Simulation summary

PbLuCuSe3 [Cmcm]
functional: r2SCAN
calculated Eg (direct): 1.62 eV

HoKO6Ti2 [#57]
functional: HSE06
remark: 4f levels left out
calculated Eg (direct): 4.29 eV

BBi3O9Te [#173]
functional: HSE06
calculated Eg (direct): 4.14 eV
bandgap calculated with spin–orbit coupling (SOC): 3.58 eV

F7GaPb2 [#225]
functional: HSE06
calculated Eg (direct): 1.24 eV

O3PtSe [#12]
functional: HSE06
calculated Eg (direct): 2.14 eV

InGaI2 [Amm2]
functional: HSE06
calculated Eg (direct): 1.76 eV

AgNO3 [#161]
functional: HSE06
calculated Eg (direct): 3.77 eV

CuLi3S2 [#72]
functional: HSE06
calculated Eg (direct): 3.07 eV

GeHf3O8 [#13]
functional: r2SCAN
calculated Eg (direct): 4.92 eV

GeHgLi2Te4 [#82]
functional: HSE06
calculated Eg (direct): 1.90 eV

HNbO6W [#1]
functional: r2SCAN+rVV10
calculated Eg (direct): 2.89 eV

F9Hg6PTe4 [#148]
functional: HSE06
calculated Eg (direct): 3.93 eV